Computed values

formula & symmetry & system & functional & remark & Fermi surface area summed over both spins [Å⁻²] & mean Fermi velocity [×10⁵ m/s] & density of states at the Fermi level [states/(eV atom)] \\
\hline
Ni₂In₃ & P3̄m1, no. 164 & - & RPBE & not checked against measurements & 20.3 & 7.23 & 0.363 \\
θ-TaN & P-6m2 & - & r²SCAN & not checked against measurements & 1.28 & 4.46 & 0.0272 \\
Heusler Pd₂HfAl & - & - & r²SCAN & not checked against measurements; the lattice has imaginary phonons at 295 K in one or more functionals & 27.4 & 5.42 & 0.542 \\
orthorhombic MoB & - & - & GGA-PBEsol & not checked against measurements & 43.1 & 6.77 & 0.447 \\
Al₅Mo & R3̄c, no. 167 & - & r2SCAN with spin–orbit coupling & not checked against measurements & 14.3 & 6.87 & 0.239 \\
D022 Al3Hf & I4/mmm & D022 structure & LAK & not checked against measurements & 20.2 & 8.16 & 0.278 \\
fcc Ir & Fm-3m & - & r2SCAN with spin–orbit coupling & not checked against measurements & 77.5 & 8.19 & 0.869 \\
α-Ti & - & - & RPBE & not checked against measurements; the lattice has imaginary phonons at 295 K in one or more functionals & 25.8 & 3.36 & 0.944 \\